DFT results

crystal  space group  method  result
C14H14N2O2S2  P-1  r2SCAN+rVV10  conduction-band effective mass at 8° from the normal to the (001) plane 3.4 mₑ; electron effective mass along a direction 8° from [110] 4.6 mₑ
CsFeP2O7  P21/c  r2SCAN+U  conduction-band effective mass along c 11 mₑ
RhAsP  P2_1/c  DFT-r2SCAN  me* at 3° from the (100) plane normal 0.79 mₑ; electron mass parallel to the b-axis 1.9 mₑ; electron effective mass along a direction 3° from [001] 2.6 mₑ
bismuth iron oxide BiFeO3  C2/m  r2SCAN+U  conduction-band effective mass along c 3.0 mₑ; electron mass parallel to the b-axis 9.4 mₑ; me* (⊥ bc) 30 mₑ
C12H14N2O4SZn  P-1  r2SCAN+rVV10  conduction-band effective mass at 19° from the normal to the (001) plane 2.4 mₑ; electron effective mass me* at 5° from a 4.7 mₑ; electron effective mass along a direction 17° from [01−1] 27 mₑ
sodium cadmium iron chloride Na2CdFeCl6  P1  r2SCAN+U  electron effective mass along a direction 18° from [10−1] 1.4 mₑ; electron effective mass me* (19° off the b-axis) 1.7 mₑ; electron effective mass along a direction 5° from [1−11] 44 mₑ
sodium thallium bromide Na5TlBr6  C2/m  r2SCAN+rVV10  electron mass parallel to the b-axis 0.51 mₑ; electron effective mass me* at 3° from a 0.53 mₑ; conduction-band effective mass at 3° from the normal to the (001) plane 3.6 mₑ
C8H10Cl2O4Pb2  P2_1/c  r2SCAN+rVV10  electron mass parallel to the b-axis 1.1 mₑ; conduction-band effective mass along c 1.3 mₑ
Cd(H2PO4)2·2H2O  P2_1/c  r2SCAN+rVV10  electron mass parallel to the b-axis 0.48 mₑ; electron effective mass along a direction 9° from [001] 0.53 mₑ; me* at 9° from the (100) plane normal 0.59 mₑ
La6Ge3S14  P3  DFT-r2SCAN  ab-plane effective electron mass 1.4 mₑ; conduction-band effective mass along c 0.66 mₑ
RaCo3V2O8(OH)2  R-3m  r2SCAN+U  ab-plane effective electron mass 3.6 mₑ; conduction-band effective mass along c 8.9 mₑ
Am(HF)(BF4)2F  P21/m  DFT-r2SCAN  electron mass parallel to the b-axis 6.0 mₑ